amorphous form of InGaZnO₄, In atom (neighbours O at 2.06, 2.08, 2.15 and 2.27 Å; nearest metal Ga at 3.08 Å; 1.99 Å from the defect) with the most spin in its sphere at an O vacancy (charge +1; the missing O was bonded to 2 In, 1 Ga and 1 Zn; nearest metals In at 2.0 Å, Zn at 2.2 Å, Ga at 2.3 Å, In at 2.8 Å and Zn at 3.2 Å) by LAK on r²SCAN geometries (remark: not checked against measurements; a learned potential made the glass; it may ionize in a larger cell; the isotropic part lacks core polarization; this form is never the stable one in HSE06) => isotropic part of the ¹¹⁵In hyperfine tensor 3021 MHz, smallest-magnitude eigenvalue of the In-115 hyperfine matrix 2944 MHz, middle eigenvalue of the In-115 hyperfine matrix (ordered by magnitude) 2950 MHz, principal ¹¹⁵In hyperfine coupling constant of greatest magnitude 3168 MHz
methyl-terminated amorphous SiO₂ with residual OH (2.8 Si-CH₃ and 1.4 OH per nm²), a model of SiOCH, GeCl4 adsorbed, simulation cell cross-section 1.45 nm² by r²SCAN+rVV10 (remark: one patch of a glass that a learned potential made; the slab may have a lower form) => adsorption-induced change in cell dipole moment, positive with the positive end outward 0.02 e Å, ZPE correction to the adsorption energy 0.01 eV, ΔS_ads^harm at 250 °C, 1 bar -150 J/(mol K)